Formula  System  Theory  Remark  Length of the shortest aluminum–carbon bond [Å]  Longest Al–C bond length [Å]  d(Al–Cl) [Å]  Length of the Al-O bond to the substrate [Å]  Height relative to the topmost heavy atom of the surface before adsorption [Å]
a-Si2N2O carrying 1.7 NH2, 3.4 OH and 3.4 NH groups per square nanometre  Al atom (bonded to 2 C and Cl, and to O of the surface) of intact adsorbed AlMe2Cl, coverage 0.85 per nm²  r2SCAN+rVV10  one small patch, and a learned potential made the glass; the surface is metastable, as it has a lower form  1.95  1.97  2.21  1.91  0.6